DFT results

IrPtAg₂Cu₆ (space group Pm, #6) by HSE06 -> theoretical band gap 0.00 eV